DFT results

ordered RuGe₀.₂₅Si₀.₇₅ in R3, No. 146, uniaxial strain ε = -1.2% along [0001]; PET-OMat-S (machine-learned potential); elastic strain energy 1.814 meV per atom; axial stress under uniaxial loading (tensile positive) -3.550 GPa
ordered ZnSe₀.₅Te₀.₅ in P2, No. 3, (100)-plane biaxial strain: +2.4%, cell clamped out of plane; Stillinger-Weber (force field) (remark: doubtful: it relaxed to a cell whose proportions differ from the given one's by over 8%); elastic strain energy 20.51 meV per atom; average of the two in-plane principal stresses (tension taken as positive) 4.728 GPa